Calculated properties

crystal; space group; method; result
Sr2Ni3; P-3m1; DFT (PBE); "crystallographic density D_x 4.58 g/cm3; E_hull (compound itself excluded from the hull) -72 meV per atom; cohesive energy 3.60 eV/atom; electronic density of states at the Fermi level N(E_F) 0.82 per eV per atom"
Hg2SCl2; I-42d; DFT (r2SCAN); "crystallographic density D_x 6.86 g/cm3; E_hull (compound itself excluded from the hull) 68 meV per atom; cohesive energy 1.85 eV/atom"